DFT results

At the PBEsol on HSE06 geometries level, a Si dangling bond (backed by two O and one Si) with added F (charge 0; 1.6 Å into the amorphous SiO2 from the interface; nearest its centre are F at 0.8 Å, Si at 0.8 Å and O at 2.0 Å) in a stack of SiO2 on Si(111) (remark: atoms' shifts narrowly missed their lab check; one small model of the interface) shows an initial-state O 1s binding-energy shift caused by the defect (one atom 4.2 Å from the defect's centre) of 0.07 eV, an initial-state Si 2p binding-energy shift caused by the defect (one atom 4.5 Å from the defect's centre) of 0.05 eV and an initial-state O 1s binding-energy shift caused by the defect (one atom 4.5 Å from the defect's centre) of 0.04 eV. According to PBEsol on r2SCAN geometries, La on Ti's site (1.0 Å outside the electrode's outer plane; nearest its centre are La at 0.0 Å, O at 2.3 Å and N at 2.4 Å) in a stack of monoclinic HfO2(010) between TiN(001) electrodes (remark: atoms' shifts narrowly missed their lab check; one small model of the interface; the stack has a lower, rebuilt form; includes a wider rearrangement of the stack) has an initial-state O 1s binding-energy shift caused by the defect (one atom 2.3 Å from the defect's centre) of 0.28 eV, an initial-state N 1s binding-energy shift caused by the defect (mean over 2 atoms 2.4 Å from the defect's centre) of -0.44 eV, an initial-state N 1s binding-energy shift caused by the defect (mean over 2 atoms 2.5 Å from the defect's centre) of -0.39 eV, an initial-state O 1s binding-energy shift caused by the defect (one atom 3.0 Å from the defect's centre) of 0.36 eV, an initial-state Ti 2p binding-energy shift caused by the defect (mean over 3 atoms 3.1 Å from the defect's centre) of -0.09 eV and an initial-state O 1s binding-energy shift caused by the defect (one atom 3.1 Å from the defect's centre, the lower in value of 2 sorts there) of -0.08 eV. At the PBEsol on HSE06 geometries level, a Ge dangling bond (backed by two Si and one Ge) (charge -1; 0.9 Å into the Si0.25Ge0.75 from the interface; nearest its centre are Ge at 0.0 Å, Si at 2.4 Å and Si at 2.5 Å) in a stack of SiO2/relaxed Si0.25Ge0.75(001) (remark: atoms' shifts narrowly missed their lab check; one small model of the interface; the alloy is an ordered stand-in) shows an initial-state O 1s binding-energy shift caused by the defect (one atom 4.1 Å from the defect's centre) of -0.28 eV, an initial-state Ge 2p binding-energy shift caused by the defect (one atom 4.1 Å from the defect's centre) of -0.29 eV and an initial-state Si 2p binding-energy shift caused by the defect (mean over 2 atoms 4.2 Å from the defect's centre) of -0.30 eV. According to PBEsol on HSE06+D3(BJ) geometries, an O dangling bond (backed by two Al) (charge 0; spin moment 1 μB; 1.7 Å into the amorphous Al2O3 from the interface; nearest its centre are O at 0.0 Å, Al at 1.8 Å and Al at 1.9 Å) in a stack of Al2O3 (amorphous) on MoS2 (monolayer) (remark: atoms' shifts narrowly missed their lab check; one small model of the interface) has an initial-state O 1s binding-energy shift caused by the defect (one atom 3.0 Å from the defect's centre) of -0.24 eV, an initial-state O 1s binding-energy shift caused by the defect (one atom 3.1 Å from the defect's centre) of -0.16 eV, an initial-state S 2p binding-energy shift caused by the defect (one atom 3.3 Å from the defect's centre) of -0.10 eV, an initial-state O 1s binding-energy shift caused by the defect (one atom 3.3 Å from the defect's centre) of -0.08 eV, an initial-state O 1s binding-energy shift caused by the defect (one atom 3.5 Å from the defect's centre) of -0.07 eV and an initial-state Al 2p binding-energy shift caused by the defect (mean over 2 atoms 3.6 Å from the defect's centre) of -0.10 eV. According to PBEsol on HSE06 geometries, interstitial H (charge -1; 2.8 Å into the amorphous Al2O3 from the interface at the Si face (0001) of 4H-SiC; nearest its centre are H at 0.0 Å, Al at 1.8 Å and Al at 1.8 Å) in a stack of Al2O3/4H-SiC(0001) stack (remark: atoms' shifts narrowly missed their lab check; one small model of the interface; includes a wider rearrangement of the stack; atoms move off their sites) has an initial-state O 1s binding-energy shift caused by the defect (one atom 2.6 Å from the defect's centre, the higher in value of 2 sorts there) of -0.51 eV, an initial-state O 1s binding-energy shift caused by the defect (one atom 2.7 Å from the defect's centre) of 1.37 eV, an initial-state Al 2p binding-energy shift caused by the defect (one atom 3.1 Å from the defect's centre, the lower in value of 2 sorts there) of -0.93 eV, an initial-state Al 2p binding-energy shift caused by the defect (one atom 3.1 Å from the defect's centre, the higher in value of 2 sorts there) of -0.64 eV, an initial-state O 1s binding-energy shift caused by the defect (one atom 3.3 Å from the defect's centre) of -0.80 eV and an initial-state O 1s binding-energy shift caused by the defect (one atom 3.4 Å from the defect's centre) of -0.08 eV. At the PBEsol on HSE06 geometries level, an N vacancy (charge +1; 0.4 Å into the amorphous Si4O5N2 from the interface; nearest its centre are O at 0.1 Å, Si at 1.6 Å and Si at 1.8 Å) in a stack of Si4O5N2 on (001) silicon (remark: atoms' shifts narrowly missed their lab check; one small model of the interface; atoms move off their sites) shows an initial-state O 1s binding-energy shift caused by the defect (one atom 3.5 Å from the defect's centre) of 0.44 eV, an initial-state Si 2p binding-energy shift caused by the defect (one atom 3.6 Å from the defect's centre) of 0.29 eV, an initial-state Si 2p binding-energy shift caused by the defect (one atom 3.7 Å from the defect's centre) of 0.40 eV, an initial-state Si 2p binding-energy shift caused by the defect (one atom 3.8 Å from the defect's centre) of 0.49 eV and an initial-state Si 2p binding-energy shift caused by the defect (one atom 3.9 Å from the defect's centre) of 0.36 eV. At the PBEsol on HSE06 geometries level, a Ge dangling bond (backed by three Ge) with added F (charge 0; at the interface; nearest its centre are F at 0.9 Å, Ge at 0.9 Å and Ge at 2.7 Å) in a stack of HfO2 on Ge(001) (remark: atoms' shifts narrowly missed their lab check; one small model of the interface) shows an initial-state O 1s binding-energy shift caused by the defect (one atom 3.5 Å from the defect's centre, the higher in value of 2 sorts there) of 0.01 eV, an initial-state Ge 2p binding-energy shift caused by the defect (one atom 3.5 Å from the defect's centre) of 0.01 eV, an initial-state O 1s binding-energy shift caused by the defect (one atom 3.6 Å from the defect's centre) of -0.09 eV, an initial-state O 1s binding-energy shift caused by the defect (one atom 3.7 Å from the defect's centre) of -0.08 eV, an initial-state O 1s binding-energy shift caused by the defect (one atom 3.8 Å from the defect's centre, the lower in value of 2 sorts there) of -0.02 eV and an initial-state O 1s binding-energy shift caused by the defect (one atom 3.8 Å from the defect's centre, the higher in value of 2 sorts there) of 0.11 eV. At the PBEsol on HSE06 geometries level, an O vacancy with added 2 H (charge +4; 6.0 Å into the amorphous InGaZnO4 from the interface; nearest its centre are O at 2.0 Å, O at 2.2 Å and H at 2.3 Å) in a stack of a-SiO2 on a-InGaZnO4 (remark: atoms' shifts narrowly missed their lab check; one small model of the interface; includes a wider rearrangement of the stack; an unsure alignment; the passivant doesn't stay bonded at the defect) shows an initial-state O 1s binding-energy shift caused by the defect (one atom 3.0 Å from the defect's centre, the higher in value of 2 sorts there) of 1.40 eV, an initial-state Zn 2p binding-energy shift caused by the defect (one atom 3.2 Å from the defect's centre) of 0.27 eV, an initial-state Ga 2p binding-energy shift caused by the defect (one atom 3.2 Å from the defect's centre) of 0.52 eV, an initial-state Zn 2p binding-energy shift caused by the defect (one atom 3.3 Å from the defect's centre) of 1.02 eV, an initial-state In 3d binding-energy shift caused by the defect (one atom 3.4 Å from the defect's centre) of 0.90 eV and an initial-state In 3d binding-energy shift caused by the defect (one atom 3.5 Å from the defect's centre) of 0.67 eV. According to PBEsol on HSE06 geometries, an O vacancy (charge +2; 1.0 Å into the amorphous InGaZn4O7 from the interface; nearest its centre are Zn at 2.1 Å, O at 2.6 Å and O at 2.8 Å) in a stack of a-Al2O3 on a-InGaZn4O7 (remark: atoms' shifts narrowly missed their lab check; one small model of the interface; includes a wider rearrangement of the stack) has an initial-state O 1s binding-energy shift caused by the defect (one atom 3.4 Å from the defect's centre) of 0.03 eV, an initial-state Al 2p binding-energy shift caused by the defect (one atom 3.5 Å from the defect's centre) of 0.03 eV, an initial-state O 1s binding-energy shift caused by the defect (one atom 3.6 Å from the defect's centre, the lower in value of 2 sorts there) of 0.11 eV and an initial-state O 1s binding-energy shift caused by the defect (one atom 3.6 Å from the defect's centre, the higher in value of 2 sorts there) of 0.57 eV.